| formula | symmetry | case | theory | configuration-coordinate difference ΔQ between the q = +1 and q = 0 equilibrium geometries [amu^½ Å] | maximum atomic displacement between charge states +1 and 0 [Å] |
|---|---|---|---|---|---|
| monoclinic HfO2 | P21/c, no. 14 | carbon interstitial defect (C(i)), total magnetic moment 1 μB for q = +1 and 0 μB for q = 0 | HISS | 2.65 | 0.26 |